Calculated properties

Calculations on tricarbonyl(trimethylenemethane)ruthenium adsorbed on cobalt (0001) with 100% of its fcc hollows filled by adsorbed H (0.84 nm² surface unit cell) with r2SCAN+rVV10 (remark: not checked against measurements) yield a molecular adsorption energy (negative if bound) of -0.51 eV.
With rev-vdW-DF2//r2SCAN+rVV10, we obtain for the reaction N-H* + HfCp(NMe2)3 → N-Hf(NMe2)3* + CpH (HfCp(NMe2)3 = (cyclopentadienyl)tris(dimethylamido)hafnium) on NH2/H-terminated Si(100)-(2×1) (one of each per dimer, all NH2 on the same side of the dimer row) (1.18 nm² surface unit cell) (remark: not checked against measurements) a reaction energy (from the separated reactants to the adsorbed products) of -0.18 eV, a reaction energy (from the separated reactants to the separated products) of 0.24 eV, a reaction energy (from the separated reactants to the separated products, with the surface annealed) of 0.11 eV and a desorption energy of the gaseous product of 0.43 eV.
Calculations on the reaction [C4H9S]* + MoCl5 → Cl* + [C4H9S]MoCl4 at a full inhibitor layer of butanethiol (bound by BuSH + OH* → C4H9S* + H2O; 3.8 per nm²) on disordered RuO2 layer on Ru(0001), with 3.8 OH per nm² (a model of ruthenium's native oxide) (1.57 nm² cell) with optB88-vdW//r2SCAN+rVV10 (remark: not checked against measurements; an unconfirmed saddle; its electronic state is in doubt; one patch of a glass that a learned potential made; the adsorbed precursor is ionized, so this holds only at about one per cell) yield an activation barrier (from the adsorbed state) of 0.25 eV.
Calculations on H2O adsorbed on a full inhibitor layer of butanoic acid (bound by nPrCOOH + NH2* → C4H7O2* + NH3; 4.3 per nm²) on amorphous Si3N4 film surface with NH2 and NH site densities of 4.3 and 4.3 nm⁻², respectively (1.16 nm² surface unit cell) with ωB97M-V//r2SCAN+rVV10 (remark: r2SCAN+rVV10 missed its lab check on layers' densities and losses; one patch of a glass that a learned potential made; the slab has a lower form) yield a molecular adsorption energy (negative if bound) of -0.63 eV.
With transition-state theory on optB88-vdW//r2SCAN+rVV10, we obtain for HfCl4 adsorbed on a full inhibitor layer of diethyl disulfide (bound by Et2S2 → 2 C2H5S*; 2.7 per nm²) on clean (111) facet of Cu (1.48 nm² surface unit cell) (remark: not checked against measurements; with estimated vibrations) a Arrhenius activation energy of molecular desorption (250 °C) of 0.53 eV, a log10 of the rate constant of molecular desorption in s⁻¹ (150 °C) of 10.5, a log10 of the rate constant of molecular desorption in s⁻¹ (250 °C) of 11.7 and a log10 of the rate constant of molecular desorption in s⁻¹ (350 °C) of 12.5.
With transition-state theory on r2SCAN+rVV10, we obtain for the reaction [C4H10O2Si]H* + Ru(EtCp)2 → [C4H10O2Si]Ru(EtCp)* + EtCpH (Ru(EtCp)2 = bis(ethylcyclopentadienyl)ruthenium) at a full inhibitor layer of butyltrihydroxysilane (bound by Si(nBu)(OH)3 + H* → SiC4H11O2* + H2O; 2.8 per nm²), less one molecule per cell, on a-SiO2 (4.1 OH/nm²) (cell footprint 1.45 nm², gas pressure set to 10 Pa) (remark: not checked against measurements; an unconfirmed saddle; one patch of a glass that a learned potential made; the slab has a lower form; with estimated vibrations) a Arrhenius activation energy of the reaction from the adsorbed state (250 °C) of 2.07 eV, a log10 of the reverse rate constant in s⁻¹ (250 °C) of 4.0 and a log10 of the reaction probability per collision (250 °C) of -18.2.
Calculations on the reaction [C4H12NSi]* + Hf(NMe2)4 → NMe2* + [C4H12NSi]Hf(NMe2)3* (Hf(NMe2)4 = tetrakis(dimethylamido)hafnium) at a full inhibitor layer of bis(dimethylamino)dimethylsilane (bound by SiMe2(NMe2)2 → SiC4H12N* + C2H6N*; 1.3 per nm²) on bare cubic-phase TaN(100) with a distortion (cell footprint 1.54 nm², gas pressure set to 10 Pa) with transition-state theory on optB88-vdW//r2SCAN+rVV10 (remark: not checked against measurements; from a constrained structure, not a true saddle; its electronic state is in doubt; the ideal slab's distortion is peculiar to this cell; with estimated vibrations) yield a log10 of the rate constant of the reaction from the adsorbed state in s⁻¹ (250 °C) of -26.8.
With optB88-vdW//r2SCAN+rVV10, we obtain for an inhibitor layer of butanethiol (bound by BuSH → C4H9S* + H*, opening a bond of the surface) on Si0.5Ge0.5(100) with Si–Ge dimers each carrying OH on the Si and H on the Ge, the OH alternating sides along the row (1.22 nm² surface unit cell) (remark: r2SCAN+rVV10 missed its lab check on layers' densities and losses; this layer may not form) a reaction energy per added molecule (from 0 to 0.8 per nm²) of -0.99 eV.
Calculations on the reaction Hf(MeCp)2Me2 → C14H19Hf* + H* (by C-H scission; Hf(MeCp)2Me2 = dimethylbis(methylcyclopentadienyl)hafnium) on clean (0001) facet of Ru (1.57 nm² surface unit cell) with RPBE//r2SCAN+rVV10 (remark: r2SCAN+rVV10 missed its lab check on barriers; a higher saddle may lie on the way; a lower path may exist; the adsorbed molecule has a nearly broken bond) yield an activation barrier (from the adsorbed state) of 0.54 eV.
Calculations on Co(CO)3(NO) adsorbed on a full inhibitor layer of aniline (bound by aniline → C6H6N* + ½ H2; 4.5 per nm²) on pristine TiN(100) (1.78 nm² surface unit cell) with r2SCAN+rVV10 yield a shortest distance from the molecule's O to an inhibitor's H of 2.58 Å, a height of the precursor's Co above the undisturbed layer's top heavy atom of 3.7 Å and a net Bader charge of the adsorbed molecule of -0.02 e.
Calculations on the reaction O-H* + HfCp(NMe2)3 → O-Hf(C5H5)(NMe2)2* + HNMe2 (HfCp(NMe2)3 = (cyclopentadienyl)tris(dimethylamido)hafnium) at a full inhibitor layer of 1,2,4-triazole (bound by triazole + OH* → C2H2N3* + H2O; 4.2 per nm²) on a-HfO2 (6.7 OH/nm²) (1.19 nm² surface unit cell) with HSE06-D3(BJ)//r2SCAN+rVV10 (remark: not checked against measurements; a surface atom is drawn up, over an unknown barrier; from a constrained structure, not a true saddle; one patch of a glass that a learned potential made) yield a transition-state energy (relative to the separated reactants) of 1.62 eV, an activation barrier (from the adsorbed state) of 2.58 eV and a shift of the transition-state energy by the inhibitor (inhibited less uninhibited surface, each at its best site) of 3.37 eV.
With optB88-vdW//r2SCAN+rVV10, we obtain for the reaction Hf(OtBu)4 → Hf(OtBu)3* + OtBu* (Hf(OtBu)4 = tetrakis(tert-butoxo)hafnium) at a full inhibitor layer of butanethiol (bound by BuSH → C4H9S* + ½ H2; 6.1 per nm²), less one molecule per cell, on bare W(110) (1.48 nm² cell) (remark: not checked against measurements; a surface atom is drawn up, over an unknown barrier; from a constrained structure, not a true saddle; the reference layer relaxed to a lower form) a transition-state energy (relative to the separated reactants) of 5.35 eV, an activation barrier (from the adsorbed state) of 6.69 eV and a shift of the transition-state energy by the inhibitor (inhibited less uninhibited surface, each at its best site) of 7.77 eV.
With r2SCAN+rVV10, we obtain for the reaction C12H28NSi* → CH2* + C11H26NSi* at a full inhibitor layer of (dimethylamino)dimethyl(octyl)silane (bound by SiMe2(nOct)(NMe2) → SiC12H28N* + ½ H2; 2.6 per nm²) on clean (110) facet of Mo (1.54 nm² surface unit cell) (remark: an unconfirmed saddle) a Si-C distance at the transition state (a bond that the reaction breaks) of 2.02 Å and a lower bound on the transition state's imaginary frequency of 130 cm-1.
Calculations on bis(ethylcyclopentadienyl)ruthenium adsorbed on a full inhibitor layer of butanethiol (bound by BuSH + OH* → C4H9S* + H2O; 5.5 per nm²), less one molecule per cell, on OH-terminated wurtzite ZnO(0001) with a bridging hydroxyl density of 5.6 nm⁻² (cell footprint 1.44 nm², gas pressure set to 10 Pa) with transition-state theory on optB88-vdW//r2SCAN+rVV10 (remark: not checked against measurements; the polar slab has an unscreened field; with estimated vibrations) yield a log10 of the equilibrium fractional coverage by the intact molecule, ignoring reactions (250 °C) of -7.7.
Calculations on the reaction O-H* + MoCl5 → O-MoCl4* + HCl on hydroxyl-covered hexagonal La2O3(0001) (OH coverage 10.0 nm⁻²) (1.20 nm² surface unit cell) with ωB97M-V//r2SCAN+rVV10 (remark: not checked against measurements; the slab has a lower form; the surface has many forms, and lower ones may exist) yield a reaction energy (from the separated reactants to the adsorbed products) of -3.27 eV, a reaction energy (from the separated reactants to the separated products) of -3.15 eV and a desorption energy of the gaseous product of 0.13 eV.
With rev-vdW-DF2//r2SCAN+rVV10, we obtain for the reaction C2H3O2* → C2H2O + HO* at a full inhibitor layer of acetic acid (bound by AcOH → C2H3O2* + ½ H2; 7.2 per nm²) on clean (111) facet of Pt (1.67 nm² surface unit cell) (remark: r2SCAN+rVV10 missed its lab check on layers' densities and losses; a higher saddle may lie on the way; the saddle may be that of another motion) an activation barrier of 3.31 eV.
Calculations on the reaction C4H12NOSi* + H2 → C4H13NOSi + H* at a full inhibitor layer of bis(dimethylamino)dimethylsilane (bound by SiMe2(NMe2)2 + H* → SiC4H12N* + C2H7N; 2.8 per nm²) on w-CoO(0001) with a bridging OH density of 5.7 × 10¹⁴ cm⁻² (Co native oxide model) (cell footprint 1.40 nm², gas pressure set to 10 Pa) with transition-state theory on HSE06-D3(BJ)//r2SCAN+rVV10 (remark: r2SCAN+rVV10 missed its lab check on layers' densities and losses) yield a log10 of the net rate per site in s⁻¹, ignoring competing reactions (150 °C) of -11.0, a log10 of the net rate per site in s⁻¹, ignoring competing reactions (250 °C) of -7.0, a log10 of the net rate per site in s⁻¹, ignoring competing reactions (350 °C) of -4.3 and a log10 of the net rate per site in s⁻¹, ignoring competing reactions (450 °C) of -2.7.
Calculations on bis(ethylcyclopentadienyl)ruthenium adsorbed on a full inhibitor layer of butylphosphonic acid (bound by BuPO3H2 + OH* → PC4H10O3* + H2O; 3.4 per nm²), less one molecule per cell, on amorphous MoO3 with an OH density of 4.1 nm⁻², as a model of native Mo oxide (1.46 nm² surface unit cell) with transition-state theory on optB88-vdW//r2SCAN+rVV10 (remark: not checked against measurements; may be too low, as electrons probably enter the slab's coarsely sampled conduction band; one patch of a glass that a learned potential made; the reference layer relaxed to a lower form; with estimated vibrations) yield a Arrhenius activation energy of molecular desorption (250 °C) of 1.27 eV, a log10 of the rate constant of molecular desorption in s⁻¹ (150 °C) of 3.1, a log10 of the rate constant of molecular desorption in s⁻¹ (250 °C) of 6.0 and a log10 of the rate constant of molecular desorption in s⁻¹ (350 °C) of 8.0.
Calculations on H2 adsorbed on hydroxylated monoclinic ZrO2(-111), with 4.5 bridging OH per nm², carrying the product of O-H* + RuCpEt(CO)2 → O-RuEt(CO)2* + CpH (1.33 nm² surface unit cell) with transition-state theory on ωB97M-V//r2SCAN+rVV10 (remark: not checked against measurements; the reference surface relaxed to a lower form) yield a Arrhenius activation energy of molecular desorption (250 °C) of 0.00 eV, a log10 of the rate constant of molecular desorption in s⁻¹ (150 °C) of 12.5, a log10 of the rate constant of molecular desorption in s⁻¹ (250 °C) of 12.5, a log10 of the rate constant of molecular desorption in s⁻¹ (350 °C) of 12.5 and a log10 of the rate constant of molecular desorption in s⁻¹ (450 °C) of 12.5.
With HSE06-D3(BJ)//r2SCAN+rVV10, we obtain for the reaction Ge-H* + MoCl5 → Ge-MoCl4* + HCl on germanium (100) surface, 2×1 dimer reconstruction, with one hydrogen atom on each dimer atom (1.28 nm² surface unit cell) (remark: r2SCAN+rVV10 missed its lab check on barriers; an electron probably moves on adsorption; its electronic state is in doubt) an activation barrier (from the adsorbed state) of 0.46 eV.
With r2SCAN+rVV10, we obtain for the reaction Hf(NMe2)4 → C8H23HfN4* + H* (by C-H scission; Hf(NMe2)4 = tetrakis(dimethylamido)hafnium) on pristine NiSi(010) in the Pnma setting, where b is the smallest lattice parameter (1.13 nm² surface unit cell) (remark: crowded by its periodic images; the slab has a lower form) a C-H distance at the transition state (a bond that the reaction breaks) of 1.66 Å and a lower bound on the transition state's imaginary frequency of 864 cm-1.
With ωB97M-V//r2SCAN+rVV10, we obtain for the reaction O-H* + Hf(MeCp)2Me(OMe) → O-Hf(MeCp)2Me* + MeOH (Hf(MeCp)2Me(OMe) = methoxo(methyl)bis(methylcyclopentadienyl)hafnium) on a-InGaZnO4 (6.9 OH/nm²) (1.16 nm² surface unit cell) (remark: not checked against measurements; one patch of a glass that a learned potential made; the slab has a lower form) a reaction energy (from the separated reactants to the adsorbed products) of -1.98 eV, a reaction energy (from the separated reactants to the separated products) of -0.83 eV and a desorption energy of the gaseous product of 1.14 eV.
Calculations on the reaction O-H* + Mo(MeCp)(CO)2(NO) → O-Mo(CO)2(NO)* + MeCpH (Mo(MeCp)(CO)2(NO) = dicarbonyl(methylcyclopentadienyl)(nitrosyl)molybdenum) on a-Ta2O5 (4.7 OH/nm²) (1.27 nm² surface unit cell) with rev-vdW-DF2//r2SCAN+rVV10 (remark: not checked against measurements; one patch of a glass that a learned potential made; the slab has a lower form) yield a reaction energy (from the separated reactants to the separated products) of -0.26 eV and a reaction energy (from the separated reactants to the separated products, with the surface annealed) of -0.52 eV.
With rev-vdW-DF2//r2SCAN+rVV10, we obtain for the reaction Ru(EtCp)* + H2 → RuH* + EtCpH on amorphous Al2O3 surface with an OH density of 7.2 nm⁻² and chemisorbed O-Ru(EtCp)* formed when Ru(EtCp)(dmpd) reacts at O-H* and releases Hdmpd (1.11 nm² surface unit cell) (remark: not checked against measurements; one patch of a glass that a learned potential made; the reference surface relaxed to a lower form; the slab has a lower form) a reaction energy (from the separated reactants to the separated products) of 3.75 eV and a reaction energy (from the separated reactants to the separated products, with the surface annealed) of 3.49 eV.